When O6RbSbTe (P-31c, No. 163) (face: (0 0 1)) is calculated with r2SCAN, the surface energy weighted by Wulff facet area fractions is 0.57 J m-2, the Wulff area fraction of the main facet family is 59 %, the degree of flatness of the equilibrium particle shape is 2.15, the elongation of the Wulff shape is 1, the Wadell sphericity of the Wulff polyhedron is 0.84 and the formation energy of a 5-nanometer particle is -1.408 eV/atom.
We ran r2SCAN on OV (Pmmn, No. 59) and found that its surface energy weighted by Wulff facet area fractions is 1.43 J m-2, its Wulff area fraction of the main facet family is 65 %, its degree of flatness of the equilibrium particle shape is 1.04, its elongation of the Wulff shape is 1.03, its Wadell sphericity of the Wulff polyhedron is 0.82 and its formation energy of a 5-nanometer particle is -2.101 eV/atom.
We ran r2SCAN on TaW2As (P4/nmm) and found that its surface energy weighted by Wulff facet area fractions is 0.70 J m-2, its Wulff area fraction of the main facet family is 76 %, its degree of flatness of the equilibrium particle shape is 6.73, its elongation of the Wulff shape is 1, its Wadell sphericity of the Wulff polyhedron is 0.53 and its formation energy of a 5-nanometer particle is -0.034 eV/atom.
We ran r2SCAN on O5Ta2 (C2/m, No. 12) and found that its surface energy weighted by Wulff facet area fractions is 0.77 J m-2, its Wulff area fraction of the main facet family is 51 %, its degree of flatness of the equilibrium particle shape is 2.26, its elongation of the Wulff shape is 1.43 and its formation energy of a 5-nanometer particle is -2.943 eV/atom.
When C5GaSbTi6 (P3m1, No. 156) (face: (0 1 5)) is calculated with PBEsol, the surface energy weighted by Wulff facet area fractions is 0.97 J m-2, the Wulff area fraction of the main facet family is 58 %, the degree of flatness of the equilibrium particle shape is 3.41, the elongation of the Wulff shape is 1, the Wadell sphericity of the Wulff polyhedron is 0.68 and the formation energy of a 5-nanometer particle is -0.670 eV/atom.
We ran r2SCAN+rVV10 on CuLi (P4/nmm, No. 129) (remark: with most of the surface rearranged) and found that its surface energy weighted by Wulff facet area fractions is 0.84 J m-2, its Wulff area fraction of the main facet family is 28 %, its degree of flatness of the equilibrium particle shape is 1.14, its elongation of the Wulff shape is 1, its Wadell sphericity of the Wulff polyhedron is 0.96 and its formation energy of a 5-nanometer particle is 0.141 eV/atom.
We ran r2SCAN+rVV10 on Bi7LaSe12 (P2_1/m, No. 11) and found that its surface energy weighted by Wulff facet area fractions is 0.40 J m-2, its Wulff area fraction of the main facet family is 40 %, its degree of flatness of the equilibrium particle shape is 1.6, its elongation of the Wulff shape is 1.18, its Wadell sphericity of the Wulff polyhedron is 0.87 and its formation energy of a 5-nanometer particle is -0.558 eV/atom.
We ran r2SCAN on Ir11Pt2CdSn12Bi2 (P-3m1) and found that its surface energy weighted by Wulff facet area fractions is 0.65 J m-2, its Wulff area fraction of the main facet family is 61 %, its degree of flatness of the equilibrium particle shape is 2.8, its elongation of the Wulff shape is 1, its Wadell sphericity of the Wulff polyhedron is 0.73 and its formation energy of a 5-nanometer particle is -0.106 eV/atom.
When CsP2Si3 (C2/m, No. 12) is calculated with r2SCAN+rVV10, the surface energy weighted by Wulff facet area fractions is 0.52 J m-2, the Wulff area fraction of the main facet family is 59 %, the degree of flatness of the equilibrium particle shape is 2.73, the elongation of the Wulff shape is 1.1, the Wadell sphericity of the Wulff polyhedron is 0.75 and the formation energy of a 5-nanometer particle is -0.204 eV/atom.
When F2N6Y6Zr (R-3m, No. 166) is calculated with r2SCAN, the surface energy weighted by Wulff facet area fractions is 0.33 J m-2, the Wulff area fraction of the main facet family is 81 %, the degree of flatness of the equilibrium particle shape is 8.76, the elongation of the Wulff shape is 1 and the Wadell sphericity of the Wulff polyhedron is 0.46.
When MgTe (P6_3/mmc, No. 194) (face: (1 0 4)) is calculated with r2SCAN+rVV10, the surface energy weighted by Wulff facet area fractions is 0.56 J m-2, the Wulff area fraction of the main facet family is 39 %, the degree of flatness of the equilibrium particle shape is 1, the elongation of the Wulff shape is 1.11, the Wadell sphericity of the Wulff polyhedron is 0.96 and the formation energy of a 5-nanometer particle is -0.888 eV/atom.
When Li14MnN5 (Cmcm, No. 63) is calculated with r2SCAN, the surface energy weighted by Wulff facet area fractions is 0.62 J m-2, the Wulff area fraction of the main facet family is 49 %, the degree of flatness of the equilibrium particle shape is 1.05, the elongation of the Wulff shape is 1.79, the Wadell sphericity of the Wulff polyhedron is 0.86 and the formation energy of a 5-nanometer particle is -0.386 eV/atom.
When B6Sb (R-3m, No. 166) is calculated with r2SCAN, the surface energy weighted by Wulff facet area fractions is 1.64 J m-2, the Wulff area fraction of the main facet family is 49 %, the degree of flatness of the equilibrium particle shape is 1.07, the elongation of the Wulff shape is 1, the Wadell sphericity of the Wulff polyhedron is 0.93 and the formation energy of a 5-nanometer particle is 0.137 eV/atom.
When Ti8O15 (C2/m) is calculated with r2SCAN, the surface energy weighted by Wulff facet area fractions is 0.78 J m-2, the Wulff area fraction of the main facet family is 44 %, the degree of flatness of the equilibrium particle shape is 1.11, the elongation of the Wulff shape is 1.39, the Wadell sphericity of the Wulff polyhedron is 0.85 and the formation energy of a 5-nanometer particle is -3.208 eV/atom.
When Hg4Zr11N10 (P-3m1) is calculated with r2SCAN, the surface energy weighted by Wulff facet area fractions is 1.02 J m-2, the Wulff area fraction of the main facet family is 61 %, the degree of flatness of the equilibrium particle shape is 2.92, the elongation of the Wulff shape is 1 and the formation energy of a 5-nanometer particle is -1.415 eV/atom.
We ran r2SCAN+rVV10 on Sr3Bi4O9 (P3) (remark: with most of the surface rearranged) and found that its surface energy weighted by Wulff facet area fractions is 0.46 J m-2, its Wulff area fraction of the main facet family is 68 %, its degree of flatness of the equilibrium particle shape is 1 and its formation energy of a 5-nanometer particle is -1.854 eV/atom.
When Ba2Cs2F10Li2Mg (I4/mmm, No. 139) is calculated with r2SCAN+rVV10, the surface energy weighted by Wulff facet area fractions is 0.40 J m-2, the Wulff area fraction of the main facet family is 56 %, the degree of flatness of the equilibrium particle shape is 2.68, the elongation of the Wulff shape is 1, the Wadell sphericity of the Wulff polyhedron is 0.79 and the formation energy of a 5-nanometer particle is -3.564 eV/atom.
We ran r2SCAN+rVV10 on CsCu2GeZn (P4/nmm, No. 129) and found that its surface energy weighted by Wulff facet area fractions is 0.26 J m-2, its Wulff area fraction of the main facet family is 70 %, its degree of flatness of the equilibrium particle shape is 4.61 and its elongation of the Wulff shape is 1.
When Cs2Mg2O12RhSb3 (P-1, No. 2) is calculated with r2SCAN, the surface energy weighted by Wulff facet area fractions is 0.70 J m-2, the Wulff area fraction of the main facet family is 27 %, the degree of flatness of the equilibrium particle shape is 1, the elongation of the Wulff shape is 2.2 and the formation energy of a 5-nanometer particle is -1.771 eV/atom.
We ran r2SCAN+rVV10 on Cs3S4Se (P-1, No. 2) and found that its surface energy weighted by Wulff facet area fractions is 0.19 J m-2, its Wulff area fraction of the main facet family is 30 %, its degree of flatness of the equilibrium particle shape is 1.14, its elongation of the Wulff shape is 1.15, its Wadell sphericity of the Wulff polyhedron is 0.87 and its formation energy of a 5-nanometer particle is -0.868 eV/atom.
We ran r2SCAN on rock-salt SrO (Fm-3m) and found that its surface energy weighted by Wulff facet area fractions is 0.62 J m-2, its Wulff area fraction of the main facet family is 100 %, its degree of flatness of the equilibrium particle shape is 1, its elongation of the Wulff shape is 1, its Wadell sphericity of the Wulff polyhedron is 0.81 and its formation energy of a 5-nanometer particle is -2.876 eV/atom.
When Ni17AgSn4Se4 (P4mm) is calculated with r2SCAN, the surface energy weighted by Wulff facet area fractions is 0.81 J m-2, the Wulff area fraction of the main facet family is 59 %, the degree of flatness of the equilibrium particle shape is 2.87, the elongation of the Wulff shape is 1, the Wadell sphericity of the Wulff polyhedron is 0.76 and the formation energy of a 5-nanometer particle is -0.061 eV/atom.
When MoN5Nb3 (Cm, No. 8) is calculated with r2SCAN, the surface energy weighted by Wulff facet area fractions is 1.32 J m-2, the Wulff area fraction of the main facet family is 35 %, the degree of flatness of the equilibrium particle shape is 1.08, the elongation of the Wulff shape is 1.02, the Wadell sphericity of the Wulff polyhedron is 0.81 and the formation energy of a 5-nanometer particle is -0.886 eV/atom.
We ran r2SCAN on PbWO4 (P213) and found that its surface energy weighted by Wulff facet area fractions is 0.32 J m-2, its degree of flatness of the equilibrium particle shape is 1, its elongation of the Wulff shape is 1, its Wadell sphericity of the Wulff polyhedron is 0.95 and its formation energy of a 5-nanometer particle is -2.009 eV/atom.